{"compound": "isolated Mo adatom on Ru(0001) with 25% Si in the top layer", "method": "GGA-PBEsol", "remark": "the added element's arrangement is assumed", "adatom–Ru bond length (shortest) at the most stable site [Å]": 2.27, "height h at the preferred adsorption site, above the top atom of the clean surface [Å]": 1.49, "Bader charge at the lowest-energy site [e]": 0.35, "adatom spin moment magnitude (Hirshfeld) at the preferred adsorption site [μB]": 0.00}